First-principles data

vdW-DF-C09 gives Pd4AuIn (C2/m) (remark: doubtful: it includes the strain energy of another functional's geometry) an energy of formation of -0.29 eV/atom.

hybrid DFT (HSE06) predicts that a Sn_In center in Sr3MgIn intermetallic (C2/c) (1 in 6) has a substitution energy of -0.61 eV.

DFT (r2SCAN) gives a Hf_Al center (12-fold site) in Fe5Al8 intermetallic (I-43m) (1 in 16) a density of states within about 0.4 eV of the Fermi level of 0.469 states/eV per atom, a spin polarisation near the Fermi level of -32.98 %, a net spin moment of the cell of 17.22 μB and a largest spin moment on one atom of 2.218 μB.

DFT (r2SCAN) predicts that a (001) slab of SrMgAu intermetallic (Pnma) (8.9 Å film) has a density of states within about 0.2 eV of the Fermi level of 0.646 states/eV per atom.

BEEF-vdW gives a V_Mg^0 center (site 3 of 4) in Mg4Ni5Sn6 intermetallic (Cm) (45-atom cell, from the pure elements) (remark: doubtful: it includes the strain energy of another functional's geometry) a defect formation energy of 1.65 eV.

TASK predicts that a (110) slab of MgScNi intermetallic (P4/mmm) (6.7 Å film) has a density of states within about 0.2 eV of the Fermi level of 0.565 states/eV per atom.

DFT (PBEsol) predicts that In3GaPSb3(010) (Cm) (8.8 Å film) has a surface energy of 0.47 J/m2.

hybrid DFT (HSE06) predicts that an Al_B center in CaPdNi3B (calcium palladium nickel boride) (P6/mmm) (1 in 6) has a density of states within about 0.4 eV of the Fermi level of 0.286 states/eV per atom.

DFT (PBEsol) predicts that a Pt_Au center (next to 4 In and 4 Sb) in Au3In3BiSb2 (gold indium bismuth antimonide) (P3m1) (1 in 12) (remark: doubtful) has a substitution energy of -0.88 eV.

DFT (r2SCAN) predicts that Y2FeRu3As2P2 (C2) has a volume of 16.1 Å³/atom.

hybrid DFT (HSE06) gives a Sb_Te center (next to 2 Cd, 1 Mg and 1 Zn) in Mg2CdZnTe4 (magnesium cadmium zinc telluride) (Cm) (1 in 16) (remark: doubtful) a net spin moment of the cell of 0.500 μB and a largest spin moment on one atom of 0.202 μB.

optB88-vdW gives the (110) surface of KAuC2 (P4/mmm) (12.0 Å film) an ionization energy of 5.18 eV.

PBEsol+SOC predicts that UPt intermetallic (Cmcm) (remark: doubtful: this method may have relaxed the cell to another structure than the given one) has a net moment of 0.22 μB/atom. Measurements on it find a saturation moment per atom of 0.113 μB (CrB type).

DFT (r2SCAN) gives a thin (11-20)-oriented layer of Sr2BiI (strontium bismuth iodide) (about 10 Å thick (on the ordered crystal's own axes)) a calculated smallest direct gap of 1.180 eV.

hybrid DFT (HSE06) gives a V_Mg^0 center (next to 1 S and 3 Se) in MgCdSSe (Cm) (36-atom cell, from the pure elements) (remark: doubtful: it includes the strain energy of another functional's geometry) a defect formation energy of 5.94 eV.

PET-OMat-S (machine-learned potential) gives a neutral C interstitial in Hf3Ti2W3C4 (P3m1) (48-atom cell, from the pure elements) a defect formation energy of -2.23 eV.